| Compound | Symmetry | System | Method | Remark | Result |
|---|---|---|---|---|---|
| gas-phase conversion of SiCl(CH3)3 to Si(CH3)3(SCH3) via protonolysis by CH3SH with release of HCl | - | - | transition-state theory with Eckart tunneling on ωB97M-V//ωB97X-D3(BJ) | this method missed its lab check on rates | log10 rate constant (cm3 molecule-1 s-1, 100 °C, high-P limit) -34.4; log10 rate constant (cm3 molecule-1 s-1, 200 °C, high-P limit) -30.2; log10 rate constant (cm3 molecule-1 s-1, 300 °C, high-P limit) -27.5; log10 rate constant (cm3 molecule-1 s-1, 400 °C, high-P limit) -25.5 |
| F-terminated α-Al2O3(0001) (10.2 F/nm²) | - | reaction Al* + N2H4(g) → Al(N2H4)* at a top Al atom (originally bonded to 3 F and 3 O), reconstructed surface, 1.37 nm² cell | ωB97M-V//r2SCAN+rVV10 | not checked against measurements; the surface has many rebuilt forms, and lower ones may exist | energy of reaction for ligand uptake -2.64 eV |
| O vacancy with added H near the Al2O3/GaN(0001) interface | - | interface 1, GaN (0001) (Ga face)/amorphous Al2O3, d = 2.7 Å into the Al2O3 | r²SCAN | one site in one model; one charge is only metastable; the same calculation in HSE06 missed its lab check | (+1/0) charge transition level above the VBM of GaN 3.51 eV |
| cadmium(II) selenide (CdSe) | F-43m, no. 216 | (111)-oriented surface, stepped cleavage, slab 21.2 Å thick, in-plane lattice vectors of 8.67 and 8.67 Å at 60° to each other, selenium atom 0.02 Å deeper than the top atom of one face | r²SCAN | may depend on the slab's thickness | Bader charge -0.69 e; nearest Se–Cd separation 2.561 Å |
| rutile germanium(IV) oxide | - | silver atom occupying a germanium lattice site, charge -1, spin 1, about D2h symmetry, nucleus: O with 3 Ge at 1.86 to 1.90 Å, 4.38 Å from the atom with the most spin, mean of 2 alike | HSE06 | - | isotropic ¹⁷O HFCC -6.83 MHz; A_dip(¹⁷O) (A∥ = A_iso + 2A_dip) -1.38 MHz; C_Q(¹⁷O) 7.75 MHz; EFG asymmetry parameter η 0.09; integrated spin magnetization in the atom's Voronoi volume 0.015 electrons; N_s↑ − N_s↓ in the atom's PAW sphere 0.002 electrons |
| 2H-WS2:Sb (P63/mmc, 6.25% S-site substitution, [Sb] = 2.3×10²¹ cm⁻³) | - | periodically doped bulk layered solid, neutral dopants, cell held at the pristine r2SCAN+rVV10 size and shape, no spin-orbit interaction | TASK on r2SCAN+rVV10 geometries | not checked against measurements; its carriers are neither clearly free nor bound | E_c(0.25 of K→H) − E_CBM in the undoped host 0.022 eV |
| YAl3N4 | Cm, no. 8 | palladium atom occupying an yttrium lattice site, chemically ordered alloy | DD-RSH-CAM | a charge may not be stable; a further charge may be stable | lowest stable charge state -3 e |
| CH3C(ads) → CH2C(ads) + H(ads) on Al-terminated NiAl(100) | - | - | optB88-vdW//rev-vdW-DF2 | not checked against measurements | Δ_rE for separately adsorbed species 0.02 eV |
| a 4-atom Mo cluster on graphene | - | lowest form found, unreacted with the surface | PBEsol | the same calculation in r2SCAN+rVV10 missed its lab check | E_b/n relative to isolated adatoms (positive = attractive) 2.94 eV |
| Ta substituting for Cu at the (211) twin boundary in θ-CuAl2 | - | most energetically favourable site, 1 impurity atom per 0.74 nm² | r²SCAN | a lower, rearranged form isn't counted | nearest Cu neighbor distance of the Ta solute 2.49 Å; nearest Al neighbor distance of the Ta solute 2.57 Å; V_Voronoi of the Ta solute 14.2 Å³ |
| bixbyite diindium trioxide | Ia-3, no. 206 | zinc–nitrogen complex (Zn_{In}–N_{O}), lowest-energy structure taken separately for each charge | DD-r2SCAN | the supercell may bias an open shell's anisotropy; not checked against measurements | P_min (q = +3, E_F at VBM), lowest principal value of the elastic dipole tensor P_ij (P > 0 for expansion) 7.7 eV; intermediate principal double-force moment of the defect (elastic dipole, positive = expansive), charge +3, Fermi level at the top of the valence band 10.9 eV; largest principal elastic dipole component, q = +3, Fermi level referenced to and set at the VBM (positive sign for lattice dilation) 16.5 eV |
| monoclinic hafnium(IV) oxide | P21/c, no. 14 | niobium–lanthanum complex (Nb_{Hf}–La_{Hf}), lowest-energy structure taken separately for each charge | HSE06 | the supercell may bias an open shell's anisotropy; not checked against measurements | gradient of formation energy against tensile biaxial strain, (001) plane, charge -1, p-type limit (E_F at VBM) -259 meV/%; strain coefficient of the formation energy for uniaxial stress along [100], tension positive, charge state q = -1, E_F = VBM -114 meV/% |
| nickel disilicide (NiSi2) | Fm-3m, no. 225 | randomly placed W atoms on Ni sites, defect-to-lattice-site ratio 12.1:100, corresponding to 36% of the nickel positions | r2SCAN on PBEsol geometries | many defects may have changed form on relaxing; a cell changed shape, which a film might not allow; not fully relaxed | approximate Ni share of the projected DOS at the Fermi level 33 %; approximate Si share of the projected DOS at the Fermi level 24 %; approximate W share of the projected DOS at the Fermi level 44 % |
| Si3H8(ad) → SiH3SiHSiH3(ad) + H(ad) on Ni/Si-terminated NiSi(111) precovered with CH2CHCH2 at 1.7 × 10¹⁴ cm⁻² | - | periodic surface cell of 1.16 square nanometres | harmonic transition-state theory on RPBE//rev-vdW-DF2 | getting through the layer probably has a higher barrier; the reactant is unbound in this method, so this means little | log10 k_fwd (s⁻¹) at 200 °C 8.9; log10 k_fwd (s⁻¹) at 300 °C 9.4; log10 k_fwd (s⁻¹) at 400 °C 9.7 |
| Ge dangling bond (backed by three Si) with added OH near the interface of SiO2 on relaxed Si0.75Ge0.25(001) | - | 0.6 Å from interface 2 on the Si0.75Ge0.25 side | HISS | one site in one model; the site was built around H, so may be tight; a lower structure may be missing; not checked against measurements | binding energy (positive if bound) relative to a free OH radical, charge 0 before and after 3.71 eV; binding energy relative to the gas-phase OH radical (positive when bound), Fermi energy at the VBM of Si0.75Ge0.25 3.71 eV; E_b (>0 bound, free OH radical reference) at midgap E_F of Si0.75Ge0.25 3.70 eV; OH removal energy to a free OH radical with E_F at the Si0.75Ge0.25 conduction-band minimum 3.07 eV |
| 2H-WSe2:V (P63/mmc, 12.5% W-site substitution, [V] = 2.0×10²¹ cm⁻³) | - | periodically doped bulk layered solid, neutral dopants, cell held at the pristine r2SCAN+rVV10 size and shape, no spin-orbit interaction | LAK on r2SCAN+rVV10 geometries | not checked against measurements; the band is ill-defined at some k-points | Fermi-surface spectral weight of the unfolded band 78 %; V-derived fraction of the band at the Fermi level E_F 26 %; projected weight of the undoped band on the atom to be replaced, at the Fermi surface 9.3 % |
| ZrB2 | P6/mmm | Na on Zr's site | r²SCAN | not checked against measurements; may not be converged with the cell's size | solution energy of Na relative to bulk Na and bulk Zr 4.12 eV |
| lone sodium adatom on monolayer MoS2 | - | - | r2SCAN+rVV10 | may depend on the cell and k-mesh | d_min(adatom–S) at the saddle point of the lowest-energy hopping path 2.67 Å; elevation above the unadsorbed surface's outermost atom at the activated state of the easiest hop 2.09 Å; Bader charge at the transition state of the lowest-barrier hop 0.91 e; magnitude of the adatom's Hirshfeld magnetic moment (spin only) at the easiest hop's transition state 0.00 Bohr magnetons |
| β-ZrF4(-111) surface | - | ligand transfer F* + SnCl4 → Cl* + SnFCl3, which hands Cl to a top Zr atom (originally bonded to 6 F), in-plane supercell area: 1.80 nm2 | transition-state theory on rev-vdW-DF2//r2SCAN+rVV10 | r2SCAN+rVV10 missed its lab check on barriers; a lower path may exist; the products lie above the transition state; the saddle may be that of another motion | log10 of the rate of passing over the activation barrier in s⁻¹ per available site, gas reactant at 1 Torr, 150 °C -4.5; log10 of the rate of passing over the activation barrier in s⁻¹ per available site, gas reactant at 1 Torr, 250 °C -3.6; log10 of the rate of passing over the activation barrier in s⁻¹ per available site, gas reactant at 1 Torr, 350 °C -2.9; log10 of the surface reaction rate constant in s⁻¹ at 150 °C, from the adsorbed state 2.7; log10 of the surface reaction rate constant in s⁻¹ at 250 °C, from the adsorbed state 4.4; log10 of the surface reaction rate constant in s⁻¹ at 350 °C, from the adsorbed state 5.5 |
| gaseous SnMe2(SiH3) | - | name: dimethyl(silyl)tin | binary-encounter-Bethe (BEB) theory on G0W0 levels//ωB97X-D3(BJ) | not checked against measurements | electron-impact ionisation rate coefficient for Maxwellian electrons at kT = 2 eV 9.1e-16 m³/s; electron-impact ionisation rate coefficient for Maxwellian electrons at kT = 3 eV 5.7e-15 m³/s; electron-impact ionisation rate coefficient for Maxwellian electrons at kT = 5 eV 3e-14 m³/s; electron-impact ionisation rate coefficient for Maxwellian electrons at kT = 10 eV 1.4e-13 m³/s |
| the reaction Al(CH3CH(CH2)CH3)3Cl* → Al(CH3CH(CH2)CH3)2Cl* + CH3CH(CH2)CH3* on Al/Ru-terminated RuAl(110) | - | - | rev-vdW-DF2 | this method missed its lab check; a lower path, on which other bonds change too, may exist | activation energy (E_a) relative to the adsorbed reactant state 0.68 eV |
| a-Ga-Zn-O (cation ratio Ga:Zn = 1:5) | - | Zn atom (bonded to 4 O; 3.56 Å from the defect) at an O vacancy holding two H (charge 0; as two H on metals; the missing O was bonded to 1 Ga and 3 Zn; nearest metals Ga at 1.6 Å, Zn at 2.1 Å, Zn at 2.2 Å, Zn at 3.0 Å and Zn at 3.5 Å) | LAK on r2SCAN geometries | such values missed their lab check; a learned potential made the glass; includes a lasting rearrangement of the glass | nuclear quadrupole coupling constant C_Q of ⁶⁷Zn 17.5 MHz |
| one additional F atom incorporated in an amorphous Ru37Ta37N26 matrix | - | averaged over supercells, no ZPE correction | r²SCAN | not checked against measurements; a most stable site has a host atom moved to another place, and a lower one may have been missed; a learned potential made the glass | solution energy per atom at the energetically most favourable site, relative to F2(g) -3.45 eV |
| α-cristobalite SiO2(101) with 4.9 single silanols per nm² | - | band of the Sn-O stretch of OH bonded to Sn (the higher in wavenumber of 2 such; one mode per cell) at the reacting site before the step Sn-O-H* + HfCl4 → Sn-O-HfCl3* + HCl (earlier: SnCl4 binds at O-H and loses Cl as HCl, then H2O replaces the grafted group's Cl with OH, releasing HCl (three times)), 1.6 nm² cell | PBEsol | not checked against measurements | IR intensity per cell from the dynamic dipole normal to the surface 42 km/mol |
| Si(100)-(2×1), with one Br on each dimer atom | - | one impact of a neutral 35 eV Ar atom, incident along the normal, aimed at a point 0.1 Å from the highest atom, which is Br, on a line that passes 0.10 Å from Br 2.1 Å above the top and 0.70 Å from Si at the top, slab at 0 K | PBEsol on r2SCAN geometries | not checked against measurements; one trajectory, not a mean | post-impact energy of the relaxed slab and all species leaving it, kinetic energy excluded, with respect to the original slab and the isolated projectile 1.35 eV |
| gas-phase reaction MoCp2 + SiH3NHSiH3 → MoH(N(SiH3)2)Cp2 | - | second reactant: a molecular model of an imide bridge; surface modeled: silicon nitride | r2SCAN-D4//ωB97X-D3(BJ) | not checked against measurements | ΔH_rxn at 298 K -115.2 kJ mol⁻¹ |
| rhombohedral LaAlO3 | R-3c | interstitial N | G0W0 from r2SCAN + r2SCAN relaxation energies | a lower state may be missing; r2SCAN misplaces the host's 4f levels; the host's gap may be too narrow; not converged with the cell's size; not checked against measurements | E(+2/+3) - E_VBM 1.35 eV; acceptor ionization energy (-1/0) 2.87 eV |
| cubic yttrium sesquioxide | - | copper atom occupying an yttrium lattice site, charge state -1, total spin 1/2, Y site with CN = 6 (avg. Y–O 2.28 Å), point group ≈ C1 | DD-PBE0 on HSE06 geometries | - | summed spin population Σρ(Cu) 0.75 electrons; summed spin population Σρ(O) 0.24 electrons; summed spin population Σρ(Y) 0.01 electrons |
| amorphous oxide with a metal composition of In:Ga:Zn = 1:2:1 | - | Ga atom (bonded to 4 O; 3.06 Å from the defect) at an O vacancy (charge +2; the missing O was bonded to 1 In, 1 Ga and 1 Zn; nearest metals Zn at 2.4 Å, Ga at 2.8 Å, In at 2.9 Å, Ga at 3.1 Å and Ga at 3.2 Å) | r²SCAN | such values missed their lab check; a learned potential made the glass; the sign means little, as η is near 1 | gallium-71 quadrupolar coupling C_Q -16.1 MHz; EFG asymmetry parameter η 0.92 |
| a-In-Zn-O (cation ratio In:Zn = 1:5) | - | O atom (of a hydroxyl; neighbours Zn at 1.98 Å (which has 3 O), Zn at 2.01 Å (5 O), Zn at 2.08 Å (4 O); H at 0.996 Å; 1.0 Å from the defect) at interstitial H (charge -1; as a hydroxyl; nearest metals Zn at 2.4 Å, Zn at 2.4 Å, Zn at 2.4 Å, Zn at 2.6 Å and Zn at 2.7 Å) | HSE06 ΔSCF on r2SCAN geometries | a learned potential made the glass; metals trap two of the electrons, and in HSE06 such forms are almost never as stable as charge +1; includes a lasting rearrangement of the glass; without the cell's charged background, about 0.2 eV higher per unit of positive charge | O 1s BE shift vs. mean O BE of the defect-free film 1.43 eV |
| isolated In adatom at the A-type step (square microfacet) of Zn(0001) | - | - | transition-state theory on RPBE with r2SCAN+rVV10's prefactor | the same calculation in r2SCAN+rVV10 missed its lab check on barriers; only a scale, as the barrier is under 3 kT | hopping rate per path for step descent at 250 °C 5.1e+10 s⁻¹; hopping rate per path for step descent at 400 °C 9.4e+10 s⁻¹ |
| molybdenum (Mo) | Im-3m, no. 229 | randomly placed Ti atoms on Mo sites, defect-to-lattice-site ratio 12.0:100 | PBEsol | - | minimum Ti–Ti nearest-neighbor distance 2.73 Å; minimum interatomic distance r_min for Ti-Mo pairs 2.67 Å; minimum Mo–Mo nearest-neighbor distance 2.65 Å |